Simulation summary

Crystal	Case	Method	Remark	E_seg vs. substitutional solute in bulk NiAl (E_seg < 0: segregation favored) [eV]
substitutional Si on the Ni site at the Σ3 (112)[11̄0] symmetric tilt grain boundary of CsCl-type NiAl	substituting on the most compressed Ni site, one solute atom per 0.80 nm²	r2SCAN	not checked against measurements	0.13